Simulation summary

With HSE06 hybrid DFT, we obtain for Mg3Zn3S2TeSe3 (space group Cm) (remark: doubtful) a hole effective mass (harmonic mean over directions) of 0.567 m_e.

Calculations on NaKAuAs (space group Ama2) with r2SCAN+SOC yield a hole effective mass (harmonic mean over directions) of 0.716 m_e.

Calculations on BeMgSi$_2$As$_4$ (space group I$\bar{4}$2m) with r2SCAN+SOC yield a hole effective mass (harmonic mean over directions) of 0.237 m_e.

With r2SCAN+D3(BJ), we obtain for InAl$_2$GaAsSb$_3$ (space group Pm) a hole effective mass (harmonic mean over directions) of 0.138 m_e and a mixing enthalpy with respect to Pm InAl$_3$AsSb$_3$ and Pm InGa$_3$AsSb$_3$ of -9.562 meV per atom.

Calculations on NaIrS$_2$ (space group R$\bar{3}$m) with TASK yield a hole effective mass (harmonic mean over directions) of 0.908 m_e.

With r2SCAN meta-GGA, we obtain for Cd$_2$MgZn$_3$Te$_6$ (space group P1) a hole effective mass (harmonic mean over directions) of 0.258 m_e, a maximum phonon frequency at Γ (simulation cell) of 261.1 cm^-1 and a mixing enthalpy with respect to Cc CdZn$_2$Te$_3$ and Cc CdMg$_2$Te$_3$ of 5.831 meV per atom.

Calculations on K$_3$Ta$_2$PO$_9$ (space group P$\bar{3}$m1) with GGA-PBEsol (remark: doubtful) yield a hole effective mass (harmonic mean over directions) of 1.343 m_e.

With WC, we obtain for RbLiBr$_2$ (space group Immm) (remark: doubtful) a hole effective mass (harmonic mean over directions) of 1.189 m_e.

With DFT-LDA, we obtain for Cs2TeBr4I2 (space group C2/m) (remark: doubtful) a hole effective mass (harmonic mean over directions) of 1.500 m_e.

With r2SCAN+SOC, we obtain for In$_2$GaAl$_2$N$_5$ (space group R3m) a hole effective mass (harmonic mean over directions) of 0.480 m_e.

With r2SCAN meta-GGA, we obtain for RbScO$_2$ (space group P4/nmm) a hole effective mass (harmonic mean over directions) of 1.940 m_e.

With r2SCAN meta-GGA, we obtain for Li3HF2 (space group Immm) (remark: doubtful) a hole effective mass (harmonic mean over directions) of 1.470 m_e.

With DFT-LDA, we obtain for copper germanium sulfide (space group Cmc2$_1$) (remark: doubtful) a hole effective mass (harmonic mean over directions) of 0.280 m_e.

Calculations on calcium silicon nitride (space group I$\bar{4}$2d) with GGA-PBEsol yield a hole effective mass (harmonic mean over directions) of 1.272 m_e, a Voigt–Reuss–Hill shear modulus of 78.11 GPa, a Young's modulus E in the Hill approximation of 198.2 GPa, an elastic stiffness coefficient c$_{11}$ of 346.7 GPa and an elastic stiffness coefficient c$_{12}$ of 72.18 GPa.

With LDA (VWN), we obtain for Sr$_2$Ca$_2$Sb$_2$S (space group I4/mmm) a hole effective mass (harmonic mean over directions) of 0.310 m_e.

With M06-SX, we obtain for KLi2Ag2NBr2 (space group R-3m) a hole effective mass (harmonic mean over directions) of 1.351 m_e.